Simulation summary

full-Heusler ZrCo2Ga (space group No. 225), -2% biaxial strain in the (001) plane | DFT (LDA) | electronic DOS in a window of about ±0.2 eV centered on the Fermi energy: 0.793 states/eV per atom | avg. Fermi velocity v_F: 2.612 10⁵ m/s | max. atomic spin moment m_s: 0.000 μ_B